DFT results

r²SCAN+rVV10 run on Zn2BeO3 [Cmc21] finished: bulk modulus B = 175 GPa
HSE06 hybrid DFT run on Sr₂Cu₂ZnO₂S₂ [I4/mmm] finished: volume = 15.9 A^3/atom
AMSET without the carriers' screening of phonons (r²SCAN's bands fitted to HSE06's, with spin-orbit coupling) run on Tl₂CdSnTe₄ [I-42m], temperature: 900, bands: hse06, carriers: holes, doping: 19 finished: Seebeck coefficient calculated with AMSET at 900 K and a hole concentration of 10¹⁹ cm⁻³ = 333 μV K⁻¹, (S²σ)_max for hole doping (AMSET, T = 900 K) = 4.1 μW/(cm K²), AMSET best-axis power factor S²σ at optimal hole doping at 900 K = 7.5 μW/(cm K²), AMSET p-type PF_best/PF_worst at 900 K and the optimal doping for the best axis = 11.9, peak p-type ZT at 900 K with an assumed lattice thermal conductivity = 0.31
r²SCAN+rVV10 run on NdNiGa₂ [Cmmm] finished: a* − b* = -5.1
HSE06+D3 run on Sb₈Te₉ [R-3m] finished: calculated band gap = 0.00 eV
r2SCAN meta-GGA run on CuNb₂CS₂ [P3m1] finished: spread of the SC gap Δ(k) over the FS (r2SCAN, incl. any SOC correction) = 21 %, clean-limit London penetration depth (r2SCAN, with any spin-orbit correction) = 66 nm, coherence length ξ of the defect-free superconductor from r2SCAN, with any correction for spin-orbit interaction = 131 nm, twice the first moment of the Eliashberg function α²F(ω) = 420 meV², r2SCAN logarithmically averaged phonon energy ħω_log, with the spin-orbit coupling correction if any = 18.4 meV
DD-r²SCANH with spin-orbit coupling run on CuBTeSe [Cc] finished: energy by which the lowest direct gap exceeds the band gap with the DD-r2SCANH functional = 0.00 eV
r2SCAN meta-GGA run on ordered NiGe₀.₇₅Si₀.₂₅ [P2₁/m], (210) facet, nonmagnetic calculation finished: surface energy = 1.53 J m⁻²